Calculations on CCHCCHCH(C)O/Ru(10$\bar{1}$5) with rev-vdW-DF2 yield a shortest bond from adsorbate C to surface Ru of 2.00 Å, a shortest bond from adsorbate O to surface Ru of 2.01 Å, a longest C-C bond length within the adsorbate of 1.53 Å and a C-O bond length within the adsorbate of 1.47 Å.